* monoclinic AcFN (C2/m): r²SCAN hole eff. mass (a direction) 0.68 m_0, hole mass along the b-axis 0.87 m_0, effective mass of holes along c* 40 m_0
* keatite (SiO2) (P43212): r²SCAN hole effective mass in the ab plane 5.1 m_0, c-axis hole effective mass 23 m_0
* rhombohedral O12Se3Y2 (R-3c): r²SCAN hole effective mass in the ab plane 12 m_0, c-axis hole effective mass 9.2 m_0
* monoclinic Br6Cs2Li2Sr (C2/m): r2SCAN+rVV10 hole mass along the b-axis 1.2 m_0, c-axis hole effective mass 2.8 m_0
* Tl3CeCl7 (Cm): r2SCAN+rVV10 m_h* at 12° from [101] 1.0 m_0, hole effective mass along [10−1] 3.2 m_0, hole mass along the b-axis 4.5 m_0
* monoclinic As2O8PuTl (C2/m): r²SCAN m_h* (14° from c) 2.2 m_0, m_h at 14° to the (100) plane normal 3.9 m_0, hole mass along the b-axis 6.5 m_0
* monoclinic Br5RhSr4 (C2/m): r2SCAN+rVV10 hole mass along the b-axis 0.30 m_0, c-axis hole effective mass 11 m_0
* RbCoSbCl6 (P312): r2SCAN+U+rVV10 hole effective mass in the ab plane 8.4 m_0
* tetragonal BiCl12Cs4Sb (I41/amd): r2SCAN+rVV10 hole effective mass in the ab plane 3.2 m_0, c-axis hole effective mass 1.4 m_0
* tetragonal Au2CaF8 (P4/mcc): r²SCAN hole effective mass in the ab plane 4.0 m_0, c-axis hole effective mass 3.4 m_0
* trigonal Cl6MnRbSb (P312): r2SCAN+U+rVV10 hole effective mass in the ab plane 32 m_0, c-axis hole effective mass 29 m_0
* PbCoHBP2O9 (P-1): r2SCAN+U m_h* (6° from a) 4.5 m_0, m_h* (6° from b*) 15 m_0